Computed values

r2SCAN predicts that K2SrPuO4 [P2/m, monoclinic] has an electron mass 10° off the a-axis of 2.4 m_0, an effective mass of electrons along the crystallographic b axis of 6.0 m_0 and an electron effective mass me* at 10° from the (001) normal of 11 m_0. r²SCAN+U predicts that Mg14ZnNiO16 [P4/mmm] has a formation enthalpy of -2.8 eV per atom.